DFT results

With LAK on r²SCAN geometries, we obtain for an O atom (bonded to 1 In, 1 Ga and 1 Zn; 3.71 Å from the defect) at interstitial H (charge +1; as a hydroxyl; nearest metals Ga at 2.4 Å, Zn at 2.5 Å, Zn at 2.7 Å, Zn at 2.8 Å and Ga at 3.0 Å) in non-crystalline InGaZnO4 (remark: such values missed their lab check; a learned potential made the glass) a nuclear quadrupole coupling constant C_Q of ¹⁷O of 5.26 MHz.
Calculations on an O atom (bonded to 3 In and 1 Zn at 2.05 to 2.24 Å) in amorphous In-Ga-Zn-O (In:Ga:Zn = 4:1:1) (pristine, quenched model 2) with LAK on r²SCAN geometries (remark: such values missed their lab check; a learned potential made the glass) yield a nuclear quadrupole coupling constant C_Q of ¹⁷O of 1.62 MHz.
With LAK on r²SCAN geometries, we obtain for an O atom (bonded to 3 In; 2.97 Å from the defect) at an O vacancy holding two H (charge 0; as two H on metals; the missing O was bonded to 3 In and 1 Ga; nearest metals Ga at 1.8 Å, In at 2.3 Å, In at 2.7 Å, In at 2.7 Å and In at 3.4 Å) in amorphous In-Ga-Zn-O (In:Ga:Zn = 3:1:1) (remark: such values missed their lab check; a learned potential made the glass) a nuclear quadrupole coupling constant C_Q of ¹⁷O of 4.33 MHz.
With LAK on r²SCAN geometries, we obtain for an O atom (bonded to 2 In and 1 Ga; 2.92 Å from the defect) at an O vacancy holding one H (charge -1; as H on metal; the missing O was bonded to 3 In and 1 Ga; nearest metals Ga at 1.3 Å, In at 1.7 Å, In at 2.6 Å, In at 2.6 Å and In at 3.7 Å) in amorphous ternary oxide containing indium and gallium in a mole ratio of 3 to 1 (remark: such values missed their lab check; a learned potential made the glass; metals trap two of the electrons, and in HSE06 such forms are almost never as stable as charge +1) a nuclear quadrupole coupling constant C_Q of ¹⁷O of 4.05 MHz.
Calculations on an O atom (bonded to 2 In and 1 Ga; to 2 In, 1 Ga and 1 Zn without the defect; 2.80 Å from the defect) at an O vacancy holding two H (charge 0; as two H on metals; the missing O was bonded to 3 In and 1 Ga; nearest metals Ga at 1.9 Å, In at 2.3 Å, In at 2.6 Å, In at 2.6 Å and Ga at 3.3 Å) in amorphous In-Ga-Zn-O (In:Ga:Zn = 2:1:2) with LAK on r²SCAN geometries (remark: such values missed their lab check; a learned potential made the glass) yield a nuclear quadrupole coupling constant C_Q of ¹⁷O of 3.24 MHz.
With r2SCAN meta-GGA, we obtain for an O atom (bonded to 3 Zn; 2.77 Å from the defect) at interstitial H (charge +1; as a hydroxyl; nearest metals Zn at 2.3 Å, Zn at 2.4 Å, Zn at 2.5 Å, Zn at 2.7 Å and Zn at 3.0 Å) in amorphous ternary oxide containing gallium and zinc in a mole ratio of 1 to 5 (remark: such values missed their lab check; a learned potential made the glass) a nuclear quadrupole coupling constant C_Q of ¹⁷O of 2.91 MHz and an EFG asymmetry parameter η of 0.15.
With LAK on r²SCAN geometries, we obtain for an O atom (bonded to 2 Ga and 1 Zn; 3.06 Å from the defect) at an O vacancy (charge 0; the missing O was bonded to 3 Ga; nearest metals Ga at 1.4 Å, Ga at 1.7 Å, Ga at 1.9 Å, Zn at 3.5 Å and Zn at 3.5 Å) in amorphous In-Ga-Zn-O (In:Ga:Zn = 1:3:2) (remark: such values missed their lab check; a learned potential made the glass) a nuclear quadrupole coupling constant C_Q of ¹⁷O of 6.06 MHz.
With HSE06 on r²SCAN geometries, we obtain for an O atom (bonded to 3 Ga at 1.87 to 1.91 Å) (the lower in coupling of 2 such) in non-crystalline Ga2O3 (pristine, quenched model 4) (remark: such values missed their lab check; a learned potential made the glass) a nuclear quadrupole coupling constant C_Q of ¹⁷O of 5.25 MHz.